Simulation summary

r2SCAN run on monoclinic hafnia, Fᵢ-Ba_Hf complex (remark: Ba_Hf–F_i can rearrange into a lower defect) finished: metastable transition level above valence band (-1/-2) = 1.61 eV, metastable transition level above valence band (-2/-3) = 1.20 eV